Calculated properties

HSE06+D3 run on InGaS2 (P3m1) finished: calculated energy gap = 2.07 eV
PBEsol run on NbW6Al (R-3m) finished: lowest zone-center optical phonon frequency (negative if imaginary) = 106.9 cm^-1
SevenNet-l3i5 (machine-learned potential) run on Y6C2N (C2/m), (010) biaxial strain, ε = +3% finished: ΔE vs. the undeformed cell = 16.29 meV per atom, mean in-plane stress σ∥ (positive = tensile) = 3.682 GPa
r²SCAN run on CoPtNi4 (Pm) finished: magnetization M = 0.89 μB per atom